* Fe4CoPt3 (I4/mmm), (100) surface, 7.5 Å film: DFT-r2SCAN work function φ 4.82 eV
* GeSbTe3 (R3m), sheet, 2 layers: rVV10 (remark: doubtful) work function φ 5.13 eV
* HfS6SnV (Cm), two-dimensional crystal, number of layers: 2: rVV10 (remark: doubtful) work function φ 6.09 eV
* Ba2Bi2In3, (100) slab, thickness t ≈ 12 Å (ordered-cell indices), As substitution at the outermost Bi sites: DFT-PBEsol work function φ 3.26 eV
* AgNi2Sn, (100) slab, ~9 Å thick ({0001} of the parent hexagonal lattice): vdW-DF2 work function φ 4.91 eV
* Hf5C4N (I4/m), (001) surface, 6.9 Å film: DFT-HSE06 (remark: doubtful) work function φ 3.33 eV
* YScSi (I4/mmm), (100) surface, 6.3 Å film: r2SCAN+D3(BJ) work function φ 3.35 eV
* AlCuIrNi(110) slab (F-43m), d_slab = 6.2 Å: DFT-PBEsol (remark: doubtful: the cell's symmetry or starting geometry may have kept it from a lower structure) work function φ 5.07 eV
* NiPRh(100) slab (P4/nmm), d_slab = 3.5 Å: DFT (LDA) work function φ 5.13 eV
* Ir3Mg2Zn6, (100) slab, thickness t ≈ 9 Å (ordered-cell indices), Ca substitution at the outermost Mg sites: DFT (LDA) work function φ 2.53 eV
* La4YAu5 (P4/mmm), (101) surface, 14.4 Å film: DFT-r2SCAN work function φ 3.27 eV
* NiSiZr(11-20) slab (P6_3mc), d_slab = 8.0 Å: v2-sregTM work function φ 4.17 eV
* HfVS2Se2, sheet: DFT-PBEsol (remark: doubtful) work function φ 5.56 eV
* UWC2 (Pnma), (001) surface, 5.5 Å film: PBEsol+SOC work function φ 4.82 eV
* Rh8Ru, (100) slab, thickness ≈ 8 Å, indexed as {110} in the underlying cubic cell, Au substituted for the outermost Rh: DFT-r2SCAN work function φ 5.17 eV
* CFeLaN(100) slab (P4/nmm), d_slab = 9.0 Å: DFT-PBEsol work function φ 3.10 eV